CrNbC2 (P-6m2) was studied in PBEsol, where its electronic DOS in a window of about ±0.2 eV centered on the Fermi energy equals 0.584 states/eV per atom and its ⟨vF⟩ equals 3.010 10⁵ m/s.
Within PBE, a neutral vacancy on the Se sublattice (V_Se) (site 2 of 3) in W4S5Se3 (P3m1, #156) (pure-element reservoirs, 36-atom supercell) (remark: doubtful: it includes the strain energy of another functional's geometry) is found to have a defect formation enthalpy ΔHf of 2.2 eV.
Within r2SCAN, Ge substituting for Si in Ag2SiTeO6 (R3) (1 in 4) (remark: doubtful: it includes the strain energy of another functional's geometry) is found to have an energy of substitution of 3.0 eV.
Within SevenNet-l3i5+D3(BJ) (machine-learned potential), Ge3SiO8 (C2/m, #12) is found to have a Voigt–Reuss–Hill shear modulus of 140.8 GPa and an E_VRH of 352.2 GPa.
Within WC, a neutral vacancy on the Nb sublattice (V_Nb) in lacunar spinel GaNb4Se8 (pure-element reservoirs, 26-atom supercell) (remark: doubtful: it includes the strain energy of another functional's geometry) is found to have a defect formation enthalpy ΔHf of 3.2 eV.
Within r2SCAN, a Mo-for-W substitution (Mo_W) in cubic disodium tungstate (site fraction 1/4) (remark: doubtful: it includes the strain energy of another functional's geometry) is found to have an energy of substitution of 0.3 eV.
A neutral S vacancy (site 2 of 2) in NiGaS2Br2 (Pmm2) (24-atom cell, from the pure elements) was studied in r2SCAN (remark: doubtful: it includes the strain energy of another functional's geometry), where its defect formation enthalpy ΔHf equals 0.6 eV.
Within r²SCAN+D3(BJ), a Ga-for-Ge substitution (Ga_Ge) in GeSi4C5 (I-4m2, #119) (site fraction 1/5) (remark: doubtful) is found to have a net spin magnetisation per cell of 0.459 μB and a maximum spin magnetic moment on a single atom of 0.019 μB.
Ba3Sr3Pb2O2 (P-4m2, #115) was studied in HSE06 (remark: doubtful: the step to a band edge, which was taken from another method's bands, may not hold here), where its calculated electronic band gap equals 0.0 eV.
Within r2SCAN, a neutral vacancy on the Ta sublattice (V_Ta) in HfTaC2 (R-3m, #166) (32 atoms per supercell) is found to have an average outward breathing displacement of the defect's nearest neighbours of 0.069 Å and a maximum host-atom displacement of 0.075 Å.
Within r2SCAN, a neutral vacancy on the Si sublattice (V_Si) in fluorite-type cobalt disilicide (24 atoms per supercell) is found to have an electronic DOS in a window of about ±0.4 eV centered on the Fermi energy of 0.424 states/eV per atom.
Within PBEsol, the (010) surface of PtNiGe2 (Pmc21) (18.2 Å film) is found to have an electronic DOS in a window of about ±0.2 eV centered on the Fermi energy of 0.448 states/eV per atom.